According to HSE06, H in an interstitial position in Bi3O2S3 (space group I4/mmm) has a (+1/0) thermodynamic transition level above the valence band edge of 0.84 eV and a donor ionization energy (+1/0) of 0.00 eV.